DFT results

HSE06 (partly with r2SCAN force constants) + T-matrix and Boltzmann transport gives a H-on-As substitution in B3 AlAs (neutral, H relaxed off the site, like an interstitial beside a vacancy, 1e20 defects/cm³) (remark: the same calculation in r2SCAN missed its lab check) a κL (300 K, defect mass perturbation only) of 55.6 W/mK and a lattice thermal conductivity κL at 300 K including only the force-constant perturbation of the defect of 24.8 W/mK.
RPBE-D3//r2SCAN+rVV10 gives GeH₄ on amorphous Al₂O₃ (7.2 F per nm²) (coverage 0.90 per nm², intact) (remark: not checked against measurements; one small patch, and a learned potential made the glass; the surface is metastable, as it has a lower form) an adsorbate binding energy Eb (more negative = stronger binding) of -0.43 eV.
DFT (PBEsol) predicts that the band of the Si-H stretch of SiH3 bonded to Si (one mode per cell) at the reacting site after the step Si2H6(g) → Si2H5* + H* (at an adatom and the nearest rest atom (bare Si and bare Si)) on clean Si(111)-2×2 with adatoms (1.5 nm² cell) (remark: the product may have lower forms) has a mean length of the bonds involved in the stretch of 1.503 Å.
PBEsol ΔSCF on r2SCAN+rVV10 geometries predicts that a surface Si atom (bonded to 4 Ti and Si, and to Ga of the adsorbate; level with the adsorbate-free surface's top heavy atom) beside intact adsorbed GaEt3 on bare C54-TiSi2(001) (coverage 0.64 per nm²) (remark: its lab check passed, but had no case like this; the thin slab distorts; the surface is metastable, as it has a lower form; at best metastable, as a reacted form is lower) has a Si 2p3/2 core-level binding energy (CLBE, Fermi-level reference, aligned to one measured peak) of 99.26 eV and a binding energy offset of the silicon 2p3/2 photoemission peak from the substrate's own peak of 0.11 eV.
DFT (PBEsol) gives the band of the bend of OH bonded to two Hf (mixed with the Hf-O stretch of OH bonded to two Hf; the 4th highest in wavenumber of 5 such; one mode per cell) at the reacting site after the step O-H* + HfBr4 → O-HfBr3* + HBr on OH-covered monoclinic HfO₂(1̄11) (2.3 terminal OH nm⁻², 2.3 bridging OH nm⁻²) (1.3 nm² cell) (remark: such values missed their lab check in r2SCAN+rVV10; the product may have lower forms; less sure, as it couples to atoms that were held) a wave number (harmonic) of 597 1/cm.
PBE0-D3(BJ) gives the gas-phase reaction ZnH(nPr) → ZnH + nPr (remark: the same calculation in ωB97M-V missed its lab check) a bond dissociation enthalpy (BDE) at 298 K of 271.5 kJ/mol and a ΔS of reaction at T = 298 K and p = 1 bar of 159 J/(mol K).
r2SCAN meta-GGA gives an O atom (bonded to 3 In and 1 Zn; 2.57 Å from the defect) at interstitial H (charge +1; as a hydroxyl; nearest metals In at 2.6 Å, In at 2.6 Å, In at 2.7 Å, Ga at 2.8 Å and Ga at 2.9 Å) in amorphous InGaZnO_x (In/Ga/Zn molar ratio 3/1/2) (remark: such values missed their lab check; a learned potential made the glass; the sign means little, as η is near 1) a ¹⁷O quadrupolar coupling constant C_Q of -2.66 MHz and a quadrupolar asymmetry of 0.98.
HSE06 on r2SCAN geometries predicts that an O atom (bonded to 3 In at 2.06 to 2.17 Å) in In-Ga-O in the amorphous phase (In:Ga at. ratio 2:1) (defect-free, quenched sample 2) (remark: such values missed their lab check; a learned potential made the glass) has a ¹⁷O quadrupolar coupling constant C_Q of 4.52 MHz.